When magnesium oxide (MgO) (No. 160) is calculated with PBEsol, the energy of formation is -2.64 eV/atom. In the lab, MgO (periclase, Fm-3m) shows a formation enthalpy of -601.49 kJ/mol (298 K, calorimetry).
When ordered Sn₀.₅Ge₂.₅C (No. 35) is calculated with HSE06, the density of states within about 0.2 eV of the Fermi level is 0.054 states/eV per atom.
When Al1 S2 Tl1 (No. 119) is calculated with HSE06, the calculated smallest direct gap is 2.932 eV.
We ran HSE06+D3(BJ) on Sn2TiS2Se4 (P-3m1) and found that its calculated smallest direct gap is 0.822 eV.